Computed values

La<sub>2</sub>Ni<sub>2</sub>Ga (Immm) (using the Y<sub>2</sub>Ni<sub>2</sub>Ga cell parameters) was studied in MVS, where its density of states within about 0.2 eV of the Fermi energy equals 0.671 states/eV per atom. Sc<sub>4</sub>As<sub>3</sub>S (Cmmm) was studied in LAK, where its density of states within about 0.2 eV of the Fermi energy equals 0.229 states/eV per atom. TaGeP (P4/nmm) was studied in r²SCAN, where its density of states within about 0.2 eV of the Fermi energy equals 0.213 states/eV per atom. L21 VRu<sub>2</sub>Si (at p = 10 GPa) was studied in r2SCAN+SOC (remark: not the ground state), where its density of states within about 0.2 eV of the Fermi energy equals 0.526 states/eV per atom, its maximum site-projected spin moment equals 1.020 μ_B and its magnitude of the largest atomic orbital magnetic moment equals 0.007 μ_B. Within BEEF-vdW, Ag4Co (I4/m) is found to have a density of states within about 0.2 eV of the Fermi energy of 0.656 states/eV per atom, a spin polarization around the Fermi energy of -58.50 % and a maximum site-projected spin moment of 1.819 μ_B. Within r2SCAN+SOC, Pb<sub>4</sub>CGe<sub>3</sub> (Amm2) (remark: doubtful) is found to have a density of states within about 0.2 eV of the Fermi energy of 0.308 states/eV per atom. HfZn<sub>5</sub> (Cmmm) was studied in PBEsol+SOC, where its density of states within about 0.2 eV of the Fermi energy equals 0.349 states/eV per atom. Sr<sub>2</sub>Au<sub>2</sub>GeSi (P4mm) was studied in r²SCAN, where its density of states within about 0.2 eV of the Fermi energy equals 0.533 states/eV per atom, its direction-averaged Drude plasma frequency equals 3.904 eV, its in-plane Drude plasma frequency equals 4.601 eV, its intraband plasma energy for polarisation parallel to the c axis equals 1.838 eV, its (ρλ)_avg over directions equals 17.23 10⁻¹⁶ Ω m² and its (ρλ)_ab equals 12.42 10⁻¹⁶ Ω m². Within r2SCAN+rVV10, GeSiC (P3m1) (at p = 1.5 GPa) is found to have a density of states within about 0.2 eV of the Fermi energy of 0.174 states/eV per atom. Within r2SCAN+SOC, Rh<sub>5</sub>Zn (Cmmm) is found to have a density of states within about 0.2 eV of the Fermi energy of 1.239 states/eV per atom. KLiHgF6 (P312) was studied in HSE, where its density of states within about 0.2 eV of the Fermi energy equals 0.934 states/eV per atom. VPd<sub>2</sub>Au (P4/mmm) was studied in DFT-LDA, where its density of states within about 0.2 eV of the Fermi energy equals 0.893 states/eV per atom, its mean carrier speed at the Fermi energy equals 3.862 10⁵ m/s, its polycrystalline shear modulus in the Voigt-Reuss-Hill approximation equals 70.37 GPa, its E<sub>VRH</sub> equals 190.5 GPa, its elastic tensor component C<sub>11</sub> equals 355.4 GPa and its elastic tensor component C<sub>12</sub> equals 130.6 GPa.